Calculated properties

According to HSE06 hybrid DFT, the $\mathrm{Bi_{Sn}}$ defect in SnGaF$_{5}$ [C2/c] (dopant: Bi, 16.7%) has a calculated widest gap near the Fermi level of 4.303 eV and a calculated gap between filled and empty levels of 0.000 eV. According to HSE06 hybrid DFT, Y$_{2}$Ag [P$\bar{6}$2m] (remark: doubtful: it includes the strain energy of another functional's geometry) has an energy of formation of -0.2 eV/atom. At the SevenNet-l3i5 (machine-learned potential) level, the (0 0 1) surface plane of MnTe$_{2}$ (manganese ditelluride) [Pa$\bar{3}$] (6.3 Å thick film) shows a surface energy of 0.2 J/m2. According to HSE06 hybrid DFT, the $\mathrm{Va_{Au}}$[0] defect in SrAu$_{2}$In [P6$_{3}$/mmc] (32 atoms/cell) has a density of states within about 0.4 eV of the Fermi level of 0.407 states/eV per atom. At the r2SCAN meta-GGA level, the (11$\bar{2}$0) surface plane of In$_{2}$GaNSb$_{2}$ [P3m1] (6.2 Å thick film) shows a mean distance to the nearest neighbour of 2.401 Å, a distance between the film's outermost nuclei of 5.239 Å and a shortest distance between two atoms of 2.085 Å. According to SevenNet-l3i5 (machine-learned potential), SrLaGaO$_{4}$ (strontium lanthanum gallate) [I4mm] has a volume of 14 Å³/atom. At the HSE06 hybrid DFT level, the (110) surface of Nb5Pt4Cu [P4/mmm] (3.9 Å film) (remark: doubtful: it includes the strain energy of another functional's geometry) shows a surface energy of 2.4 J/m2. At the r2SCAN meta-GGA level, the $\mathrm{Ga_{Cd}}$ defect in ordered Cd$_{0.5}$Zn$_{0.5}$S$_{0.25}$Se$_{0.75}$ [Amm2] (1 in every 8 substituted) shows a lattice constant a of 4.087 Å, a lattice constant b of 8.240 Å, a lattice constant c of 11.76 Å, a mean distance from the doped site to its 4 nearest neighbours of 2.500 Å and a change in volume per atom of -0.117 %. According to DFT (PBEsol), the (11$\bar{2}$0) surface plane of W$_{2}$Al [P$\bar{3}$m1] (6.6 Å thick film) has a calculated band gap of 0.0 eV. At the DFT (PBEsol) level, Al substituting for Sn in AgCu4Sn [F-43m] (1 in 4) shows a density of states within about 0.4 eV of the Fermi level of 0.371 states/eV per atom. According to r2SCAN meta-GGA, the (1 0 0) surface plane of KAgF$_{5}$ [C2/m] (8.5 Å thick film) has a density of states within about 0.2 eV of the Fermi level of 0.068 states/eV per atom. According to HSE06 hybrid DFT, the $\mathrm{Lu_{Sc}}$ defect (next to 6 Ga, 2 Mn and 6 Sc) in Sc$_{6}$MnGa$_{5}$ [Immm] (1 in every 12 substituted) has a density of states within about 0.4 eV of the Fermi level of 0.286 states/eV per atom.